Crystal, Case, Method, Remark, Relative lowering of the 300 K lattice thermal conductivity [%], Excess thermal resistivity at 300 K [m K/kW]
4H-silicon carbide, "Al at the C position, 4H, h-site C, charge +4, 1 unpaired electron, Al relaxed away from the site like an interstitial beside a vacancy, defect density 1e20 cm⁻³, without free-carrier scattering, averaged over crystal directions", HSE06 (partly with r2SCAN force constants) + T-matrix and Boltzmann transport, "the same calculation in r2SCAN missed its lab check on dopants that give free carriers; the defect's scattering is probably a little low; leaves out scattering by the defect's spin or reorientation; rough, as its electronic state depends on the k-points", 74, 5.9
gallium arsenide (GaAs), "Ti at the Ga position, charge state -1, 2 unpaired electrons, free-carrier scattering neglected, defect concentration 1 × 10²⁰ cm⁻³", HSE06 (partly with r2SCAN force constants) + T-matrix and Boltzmann transport, "the same calculation in r2SCAN missed its lab check on dopants that give free carriers; the defect's scattering is probably a little low; leaves out scattering by the defect's spin or reorientation; from a small supercell, whose images affect the defect strongly", 33, 11
aluminum nitride (AlN), "Ce at the Al position, neutral defect, S = 1/2, concentration 1 × 10²⁰ cm⁻³, directionally averaged", HSE06 (partly with r2SCAN force constants) + T-matrix and Boltzmann transport, the same calculation in r2SCAN missed its lab check; leaves out scattering by the defect's spin or reorientation, 68, 6.3
tetragonal rutile tin dioxide, "As at the O position, defect charge +3, off-center As resembling an interstitial next to a vacancy, scattering by free carriers excluded, 1e20 defects per cm³, mean over crystal directions", PBEsol (partly with r2SCAN force constants) + T-matrix and Boltzmann transport, the same calculation in r2SCAN missed its lab check on dopants that give free carriers; the defect's scattering is probably a little low, 55, 31